Computed values

1. PtCoAl4 [P4/mmm]: DFT-PBEsol enthalpy of formation -0.53 eV atom⁻¹
2. Al2W3Ti3C4 [P-3m1, no. 164]: DFT-r2SCAN enthalpy of formation -0.56 eV atom⁻¹
3. TaWS4 [P-6m2, no. 187]: DFT-PBE (remark: doubtful: it includes the strain energy of another functional's geometry) enthalpy of formation -0.92 eV atom⁻¹
4. ordered PbS0.125Se0.375Te0.5 [C2/m, no. 12]: optB88-vdW enthalpy of formation -0.54 eV atom⁻¹
5. Cu5Pt3 [P-6m2]: SevenNet-0 (machine-learned potential) enthalpy of formation 0.02 eV atom⁻¹
6. AgHgAsS3 [Cc]: PET-OMAD-S (machine-learned potential) enthalpy of formation -0.15 eV atom⁻¹
7. ordered AlSb0.75As0.25 [Amm2, no. 38]: DFT-PBE enthalpy of formation -0.22 eV atom⁻¹
8. MgBa2Ca2Pd3O8 [P4/mmm]: DFT-PBEsol enthalpy of formation -1.77 eV atom⁻¹